{"compound": "a-SiO2 with F at an areal density of 4.1 × 10¹⁴ cm⁻²", "system": "etch step (*O)SiF3 + HF(g) + HF(g) → *OH + HF(g) + SiF4(g) (HF breaking the last Si-O back bond, with a second HF as the proton's relay; once the site has reacted with 1 HF), four-coordinate Si site, Si-F = 1.56/1.57/1.57 Å and Si-O = 1.61 Å in the initial state, 1.61 Å bond dissociates, 1.45 nm² periodic cell", "method": "RPBE//r2SCAN+rVV10", "remark": "r2SCAN+rVV10 missed its lab check on barriers; one patch of a glass that a learned potential made; one site of one small amorphous model; the surface is metastable, as it has a lower form", "E_act (adsorbed reactants → TS) [eV]": 0.72, "energy of the transition state with respect to the infinitely separated reactants [eV]": 0.81, "Ea,rev (from adsorbed products) [eV]": 1.19, "maximum energy increase from any state to any later state along the reaction path, counting desorption [eV]": 0.81}
{"compound": "Si(111) terminated with one H per outermost Si atom", "system": "etch step (*Si)3SiH + Br2(g) → (*Si)2SiHBr + *SiBr (Br2 breaking the Si-Si back bond), 1.15 nm² supercell", "method": "HSE06-D3(BJ)//r2SCAN+rVV10 with a ωB97M-V cluster correction", "remark": "r2SCAN+rVV10 missed its lab check on barriers; a lower path may exist", "E(TS) − E(adsorbed state) [eV]": 1.19, "ETS − E_separated reactants [eV]": 1.01, "maximum energy climb along the reaction path, from any state to a later one [eV]": 1.19}
{"compound": "a-HfO2 slab with 6.7 surface OH per nm²", "system": "reaction C3H7O* + H* → iPrOH at a full inhibitor layer of isopropanol (bound by iPrOH + OH* → C3H7O* + H2O; 5.0 per nm²), surface cell area 1.19 nm²", "method": "r2SCAN+rVV10", "remark": "this method missed its lab check on layers' densities and losses; one patch of a glass that a learned potential made", "activation barrier [eV]": 0.54, "E_rxn, adsorbed final state [eV]": 0.16, "reaction energy including product desorption [eV]": 1.19, "product desorption energy [eV]": 1.03}
{"compound": "hydrogen-passivated Si0.5Ge0.5(100)-2×1 surface with a single H bonded to every dimer atom", "system": "etch step (*Si)2(*SiH)Ge(OH) + H2O(g) + H2O(g) → (*Si)(*SiH)Ge(OH)2 + *SiH + H2O(g) (H2O breaking the Ge-Si back bond, with a second H2O as the proton's relay), fourfold-coordinated Ge, initially 1.81 Å from O and 2.40/2.41/2.46 Å from its Si neighbors, 2.41 Å bond dissociates, 1.22 nm² simulation cell", "method": "r2SCAN+rVV10", "remark": "this method missed its lab check on barriers; one random arrangement of the alloy", "E_act (adsorbed reactants → TS) [eV]": 2.06, "energy of the transition state with respect to the infinitely separated reactants [eV]": 1.03, "Ea,rev (from adsorbed products) [eV]": 1.27}